alpha-quartz SiO2 (P3_221), C replacing Si next to a Li interstitial, charge +1, atom: O with 1 C at 1.43 Å, 1 Si at 1.68 Å and 1 Li at 1.95 Å, 1.4 Å from the defect by r2SCAN meta-GGA => ground-state partial charge on oxygen from Bader analysis -1.39 e, Δq_Bader(O) relative to the pristine bulk 0.23 e